Calculated properties

formula & space group & system & theory & remark & result \\
\hline
monoclinic MgSiP2O8 & C2/m & - & DFT-PBEsol & - & mean electron mass 0.47 m_e \\
cubic Cr-Mn-Ru compound CrMn2Ru & Fm-3m & - & DFT (r2SCAN) & - & net moment 2.58 μB/atom \\
Ti2FeZn3 & R-3m & - & DFT-PBEsol & doubtful & volume 13.8 Å³/atom \\
ZnO2 & Pa-3 & - & hybrid DFT (HSE06) & - & lowest optical phonon at the zone centre (negative if imaginary) 135.0 cm⁻¹ \\
trigonal NbPtS3Se & P3m1 & - & r2SCAN+rVV10 & without LO-TO splitting & top optical phonon 368 cm-1 \\
SrYCuSe3 & Cmcm & - & hybrid DFT (HSE06) & - & lattice constant a 4.094 Å; lattice constant b 13.57 Å; lattice constant c 10.62 Å; density 5.373 g/cm³; mean distance to the nearest neighbour 2.643 Å \\
hexagonal Mo-Rh-Ni compound MoRhNi & P6_3/mmc & using the TaRhNi cell parameters & hybrid DFT (HSE06) & doubtful & lowest optical phonon at the zone centre (negative if imaginary) -47.27 cm⁻¹ \\
triclinic InBrCl2 & P1 & - & r2SCAN+D4 & - & energy of mixing from InCl3 and InBr3 in the C2/m structure 2.507 meV/atom \\
hexagonal Ti6RuAlC4 (titanium ruthenium aluminum carbide) & P-6m2 & - & hybrid DFT (HSE06) & - & computed band gap 0.00 eV \\
AlPS4 & I-4 & - & MS-PBEl & - & mean electron mass 0.80 m_e \\
tetragonal ordered Sn0.5Si0.5O2 & I-4 & -1.2% [100] uniaxial strain & DFT-PBEsol & - & volume 17.6 Å³/atom \\
tetragonal Ag4CuSi (silver copper silicide) & P4/mmm & - & r2SCAN+SOC & - & density of states within about 0.2 eV of the Fermi level 0.348 states/eV per atom \\
PbSnTe2 & R3m & +2.4% uniaxial strain along [1-100], other dimensions held & DFT (r2SCAN) & - & energy relative to the unstrained cell 3.161 meV/atom; uniaxial stress, positive in tension 1.173 GPa \\
MgTe & P42/mnm & at 4 GPa & PET-OMat-S (machine-learned potential) & doubtful: the result may have an error that comes from the set-up or the analysis; without LO-TO splitting & top optical phonon 206 cm-1 \\
orthorhombic ordered Sn0.25Ge0.125Si0.625 & Cmm2 & - & MS0 & - & volume 23.7 Å³/atom \\
zinc-blende MgSe & F-43m & - & PBEsol+D4 & without LO-TO splitting & top optical phonon 277 cm-1 \\
rhombohedral ordered Ge0.5Si0.5C & R3m & -1% [0001] uniaxial strain & hybrid DFT (HSE06) & - & computed band gap 1.21 eV \\
Cu3AsSe3S & R3m & at 1 GPa & PET-MAD-S 1.6 (machine-learned potential) & - & lowest optical phonon at the zone centre (negative if imaginary) 67.76 cm⁻¹ \\
trigonal ordered Cd0.5Zn0.5S & P3m1 & - & evGW@r2SCAN & - & computed smallest direct gap 2.949 eV \\
hexagonal Y2CS & P6_3/mmc & - & DFT-PBEsol & - & lowest optical phonon at the zone centre (negative if imaginary) 66.96 cm⁻¹ \\
tetragonal CuAgB2S4 & I-4 & - & hybrid DFT (HSE06) & - & computed smallest direct gap 3.053 eV \\
tetragonal Al2PBi & I-42d & +3% uniaxial deformation along [001], cell otherwise fixed & DFT (r2SCAN) & - & mean distance to the nearest neighbour 2.505 Å; shortest distance from Bi to its first shell of neighbours 2.744 Å; longest distance from Bi to its first shell of neighbours 2.744 Å \\
trigonal LaPtBiO6 (lanthanum platinum bismuth oxide) & P312 & - & OFR2 & - & mean electron mass 0.91 m_e \\
cubic La6Sn2ON & Fm-3m & - & HSE12s & - & bulk modulus 76 GPa \\